{"compound": "a parallel bilayer of WSi2N4 with its upper layer shifted 5/12 of the cell's long diagonal from AbBcBbA AbBcBbA stacking", "system": "at -4% biaxial strain, sites lettered from the bottom, anions in capitals, AbBcBbA BcCaCcB is at 1/3", "method": "r2SCAN+rVV10", "remark": "not checked against measurements", "energy relative to AbBcBbA BcCaCcB stacking [meV per unit cell]": 5.19, "distance from the top atomic plane of the lower layer to the bottom atomic plane of the upper layer [Å]": 3.023, "out-of-plane potential difference (top minus bottom, in vacuum) [mV]": 56.8}
{"compound": "bilayer of MoSiGeN4 (N-Ge-N-Mo-N-Si-N from the bottom) on MoSi2N4 midway between AbBcBbA BcCaCcB and AbBcBbA CaAbAaC stacking", "system": "site letters run upward, cations lowercase and anions uppercase, layers constrained to equal in-plane lattice constants", "method": "r2SCAN+rVV10", "remark": "not checked against measurements", "energy relative to AbBcBbA BcCaCcB stacking [meV per unit cell]": 15.76, "distance from the top atomic plane of the lower layer to the bottom atomic plane of the upper layer [Å]": 3.011, "out-of-plane potential difference (top minus bottom, in vacuum) [mV]": 585.0}